- Fe₂CoPt₅Ni₂ (P4mm): DFT (LDA) magnetic moment 1.1 μB per atom